Compound; System; Theory; Remark; Result
self-supporting (112)-cut sheet of tetragonal anatase (I41/amd) TiO2 made up of 6 layers of cations; with 2 H2O taken up on each face per 29 Å² cell; r²SCAN+rVV10; "not checked against measurements; sensitive to the arrangement of H"; "magnitude of the vacuum-level step across the film 0.01 eV; ionization potential change ΔI compared with the bare slab (bulk valence band top to vacuum level, both faces averaged) -1.58 eV"
slab model of the monoclinic HfO2 (-101) surface (P21/c, free-standing, 8 cation layers); with 1 HCl taken up on each face per 35 Å² cell; LDA on r²SCAN+rVV10 geometries; "not checked against measurements; sensitive to the arrangement of H"; magnitude of the vacuum-level step across the film 0.01 eV
(11-20) slab in vacuum with 10 cation layers cleaved from bulk wurtzite ZnO (space group P6_3mc); with 1 H2O taken up on each face per 29 Å² cell; LDA on r²SCAN+rVV10 geometries; "not checked against measurements; sensitive to the arrangement of H"; magnitude of the vacuum-level step across the film 0.00 eV
vacuum-separated Hf0.5Zr0.5O2 (100) slab containing 6 cation planes and constructed from the antipolar orthorhombic structure (space group Pbca); indexed on a 10.0 × 5.2 × 5.1 Å cell, Hf and Zr in alternate planes, with 3 H2O taken up on each face per 27 Å² cell; r²SCAN+rVV10; "not checked against measurements; some molecules are loosely bound and turn easily; sensitive to the arrangement of H"; "magnitude of the vacuum-level step across the film 1.38 eV; ionization potential change ΔI compared with the bare slab (bulk valence band top to vacuum level, both faces averaged) -0.66 eV"
free-standing (100) slab of polar orthorhombic (Pca21) ZrO2 with 6 cation layers; polar axis c, with 1 NH3 taken up on each face per 26 Å² cell; LDA on r²SCAN+rVV10 geometries; "not checked against measurements; sensitive to the arrangement of H"; magnitude of the vacuum-level step across the film 0.00 eV
(10-10) slab in vacuum with 6 cation layers cleaved from bulk wurtzite GaN (space group P6_3mc); 2×1 cell, with 5 H2O taken up on each face per 33 Å² cell; r²SCAN+rVV10; "not checked against measurements; some molecules are loosely bound and turn easily; sensitive to the arrangement of H"; "magnitude of the vacuum-level step across the film 0.02 eV; ionization potential change ΔI compared with the bare slab (bulk valence band top to vacuum level, both faces averaged) 0.92 eV"
free-standing (001) nanosheet of β-Ga2O3 (C2/m) containing 6 layers of cations; indexed on a 12.2 × 3.0 × 5.8 Å cell, 2×1 cell, with 1 H2O taken up on each face per 37 Å² cell; r²SCAN on r²SCAN+rVV10 geometries; "not checked against measurements; sensitive to the arrangement of H"; magnitude of the vacuum-level step across the film 0.00 eV
free-standing α-Al2O3 in the corundum structure (R-3c, (10-10) slab, thickness = 12 cation layers); indexed on a 4.8 × 4.8 × 13.0 Å cell, with 6 H2O taken up on each face per 62 Å² cell; r²SCAN+rVV10; "not checked against measurements; sensitive to the arrangement of H"; magnitude of the vacuum-level step across the film 0.00 eV